crystal; symmetry; case; theory; remark; result
Y2RuCo; Fm-3m; (110) surface, 11.8 Å film; PBEsol; -; "density of electronic states g(E) within roughly 0.2 eV on either side of the Fermi level 0.984 states/eV per atom; spin polarization P close to the Fermi level -25.91 %; maximum site-projected spin moment 0.640 Bohr magnetons"
Pb6CdSnS8; P2/m; neutral S vacancy (next to 5 Pb and 1 Sn), 32-atom cell; r2SCAN; -; "average outward displacement of the defect's nearest neighbors -0.096 angstrom; maximum host-atom displacement 0.419 angstrom"
W3Si5C8; Cm; substitutional Al on the Si site (site 5 of 5), 1 in 10; vdW-DF2; -; density of electronic states g(E) within roughly 0.4 eV on either side of the Fermi level 0.204 states/eV per atom
SrPtAl6; P4/mmm; neutral H interstitial, 32-atom cell; r2SCAN+SOC; -; density of electronic states g(E) within roughly 0.4 eV on either side of the Fermi level 0.260 states/eV per atom
CuP4; P2_1/c; -; WC; -; density of electronic states g(E) within roughly 0.2 eV on either side of the Fermi level 0.344 states/eV per atom
TiPt2Cu(100) surface; I4/mmm; 7.8 Å film; TASK; -; density of electronic states g(E) within roughly 0.2 eV on either side of the Fermi level 0.940 states/eV per atom
ordered GaSe0.5S0.5; -; neutral vacancy on the Ga sublattice (next to 1 Ga, 2 S and 1 Se) in a sheet, 32-atom cell; PBEsol+D3; doubtful; "total magnetic moment per cell 0.002 Bohr magnetons; maximum site-projected spin moment 0.000 Bohr magnetons"
Fe4Rh4Ni5; P-1; neutral Fe-on-Rh antisite, 26-atom cell; r2SCAN; -; "average outward displacement of the defect's nearest neighbors -0.016 angstrom; maximum host-atom displacement 0.050 angstrom"